Simulation summary

According to r2SCAN+rVV10, the 5-cation-layer unsupported (011) slab of polar Pmn2_1 HfO2 (orientation given for a 3.4 × 5.1 × 3.8 Å bulk cell, fluorine added as F⁻ to the positive face and substituted for oxygen on the negative face, 1 per face per 43 Å² cell) (remark: not checked against measurements; it may have no barrier to the lower form; only metastable) has a mean bond length of O bound to 4 cations (at the polarization's negative face) of 2.17 Å and a mean Bader charge of O bound to 4 cations (at the polarization's negative face) of -1.33 e.
At the r2SCAN+rVV10 level, a free-standing ZrO2 slab (parent phase: polar orthorhombic Pca21, orientation: (010), cation layers: 6) (polar c axis, coverage of 4 H2O per 27 Å² on each face) (remark: not checked against measurements; some molecules are loosely bound and turn easily; sensitive to the arrangement of H) shows a mean bond length of O bound to 4 cations (at the face with the lower vacuum level) of 2.20 Å, a mean Bader charge of O bound to 4 cations (at the face with the lower vacuum level) of -1.33 e, a mean bond length of OH bound to 2 cations (at the face with the lower vacuum level) of 2.23 Å, a mean Bader charge of OH bound to 2 cations (at the face with the lower vacuum level) of -0.69 e and a mean Bader charge of H2O bound to no cations (at the face with the lower vacuum level) of 0.00 e.
According to r2SCAN+rVV10, a free-standing (101) film of 5 cation layers cut from tetragonal (P42/nmc) Hf0.5Zr0.5O2 (indexed on a 3.6 × 3.6 × 5.2 Å cell, Hf and Zr in alternate planes, with 2 × (O replaced by 2 F) on each face per 45 Å² cell) (remark: not checked against measurements) has a mean bond length of O bound to 4 cations (at the face with the higher vacuum level) of 2.25 Å and a mean Bader charge of O bound to 4 cations (at the face with the higher vacuum level) of -1.34 e.